DFT results

MoO2Cl2(ads) on Mo3Si(110) (Si-term., 3.7 N(CH3)2/nm² preadsorbed) (simulation cell of 1.35 nm² in the surface plane) was studied in rev-vdW-DF2 (remark: the layer rearranges into a higher form than its reference, and a lower one may exist; the search may have missed a lower arrangement of the layer), where its smallest bond length between Mo of the adsorbate and Si of the surface equals 2.44 angstrom, its shortest molybdenum-molybdenum bond from adsorbate to surface equals 2.69 angstrom, its smallest bond length between O of the adsorbate and Si of the surface equals 1.70 angstrom, its smallest bond length between O of the adsorbate and Mo of the surface equals 2.15 angstrom, its length of the Mo–Cl bond in the adsorbed state equals 2.41 angstrom and its length of the Mo–O bond in the adsorbed state equals 2.06 angstrom.